Q: What does harmonic transition-state theory on RPBE//rev-vdW-DF2 give for the reaction SiCl3F* → SiCl2F* + Cl* on Si-terminated hexagonal MoSi2(10-11) (remark: the reactant is unbound in this method, so this means little)?
A: The log10 of the forward rate constant in s⁻¹ (200 °C) is 1.6, the log10 of the forward rate constant in s⁻¹ (300 °C) is 3.4 and the log10 of the forward rate constant in s⁻¹ (400 °C) is 4.7.